Simulation summary

GaNiPdSc (No. 216) | WC (remark: doubtful: it includes the strain energy of another functional's geometry) | formation energy from the elements: -0.71 eV per atom
BaAgSeF (P4/nmm) | DFT (LDA) | computed minimum direct band gap: 1.219 eV